First-principles data

## N2ScY, (100)-oriented film, about 8 Å thick ({110} on the underlying cubic axes)
DFT-HSE06 results
computed band-gap energy: 0.78 eV

## HfSiTe4 [Cmc2_1]
r2SCANh results
computed band-gap energy: 0.81 eV

## Zn4SSe2Te [P3m1], (11-20) surface, 10.0 Å film
HSE06@PBE results
computed band-gap energy: 2.54 eV

## YSc2In2N5 [Imm2]
DFT-PBE results
computed band-gap energy: 1.26 eV

## SiSn(1 0 0) surface [Imm2], 4.2 Å film, hydrogen-capped
DFT (LDA) results
computed band-gap energy: 1.84 eV

## GaAl4Sb5 [Imm2], (100) surface, 8.7 Å film
DFT-r2SCAN results
computed band-gap energy: 0.99 eV
lab value: Al0.8Ga0.2Sb (alloy, F-43m): band gap = 1.49 eV (300 K, cast ingot, p-type 8.6e17 to 2.8e18 cm-3, optical)

## CGeSi2(0 1 0) surface [Cm], 5.2 Å film
optB88-vdW results
computed band-gap energy: 0.00 eV

## SrFe2O3 [Cmmm]
revPBE results
computed band-gap energy: 0.00 eV

## ilmenite-type LiO3Ta
HSE03 results
computed band-gap energy: 5.65 eV
lab value: LiO3Ta (R3c): band gap = 4.8 eV

## 2H-CSi(10-10) surface, 10.7 Å film, hydrogen-capped
HSE06@PBE results
computed band-gap energy: 3.73 eV
lab value: bulk CSi (2H, P63mc): band gap = 3.3 eV

## CdHfCl6 [R3], sheet, 3 layers
DFT-HSE06 results
computed band-gap energy: 5.05 eV

## InLiO [P4/mmm]
DFT (LDA) results
computed band-gap energy: 0.00 eV